Calculated properties

r2SCAN meta-GGA gives Ga3Nb4Hf2C3 in C2/c, monoclinic a NN Nb–C separation of 2.17 Å, a NN Hf–C separation of 2.26 Å and a NN Nb–Ga separation of 2.83 Å.
r2SCAN meta-GGA gives AlRu2B2 in I4/mmm, tetragonal a NN B–B separation of 2.04 Å, a NN Ru–B separation of 2.18 Å and a NN Ru–Al separation of 2.58 Å.
r2SCAN+rVV10 gives Pb2LiRbCl6 in R3, rhombohedral a NN Li–Cl separation of 2.65 Å, a NN Pb–Cl separation of 2.83 Å and a NN Rb–Cl separation of 3.12 Å.
r2SCAN meta-GGA gives LuGdAs2 in R-3m, rhombohedral a NN Lu–As separation of 2.86 Å and a NN Gd–As separation of 2.92 Å.
r2SCAN meta-GGA gives VHf5Si4 in P4/m, tetragonal a NN Si–Si separation of 2.43 Å, a NN V–Si separation of 2.67 Å and a NN Hf–Si separation of 2.68 Å.
r2SCAN+rVV10 predicts that CuNi2Ba2 in R-3m, rhombohedral has a NN Ni–Cu separation of 2.43 Å and a NN Ba–Ni separation of 2.73 Å.
r2SCAN meta-GGA gives Ba5Pt2O11 in C2/c, monoclinic a NN O–O separation of 1.47 Å, a NN Pt–O separation of 1.92 Å and a NN Ba–O separation of 2.55 Å.
r2SCAN+rVV10 gives TaTiTe4 in P2/m, monoclinic a NN Ti–Te separation of 2.77 Å and a NN Ta–Te separation of 2.79 Å.
r2SCAN+rVV10 gives C18H14CuN8 in P-1, triclinic a NN C–H separation of 1.08 Å, a NN C–N separation of 1.17 Å, a NN C–C separation of 1.33 Å and a NN Cu–N separation of 1.96 Å.
r2SCAN meta-GGA predicts that LiB13C2 in Imma, orthorhombic has a NN B–C separation of 1.41 Å, a NN B–B separation of 1.75 Å and a NN Li–B separation of 2.45 Å.
r2SCAN meta-GGA predicts that IrRhO4 in Cmmm, orthorhombic has a NN Ir–O separation of 1.92 Å and a NN Rh–O separation of 1.98 Å.
r2SCAN+rVV10 predicts that C16H10Cu3N7S3 in P1, triclinic has a NN N–H separation of 1.02 Å, a NN C–H separation of 1.08 Å, a NN C–N separation of 1.17 Å, a NN N–N separation of 1.34 Å, a NN C–C separation of 1.38 Å and a NN C–S separation of 1.64 Å.